Simulation summary

crystal	symmetry	functional	remark	ΔE$_{mix}$ vs. Pmmm MnFePt$_{3}$Ni$_{3}$ and Pmmm MnFePd$_{3}$Ni$_{3}$ [meV per atom]
MnFePd2PtNi3	Pmmm	r2SCAN	doubtful: it includes the strain energy of another functional's geometry	9.220